Calculated properties

* tetragonal Pb2CdBeP4 (space group I-4): PBEsol+D3 computed energy gap 0.00 eV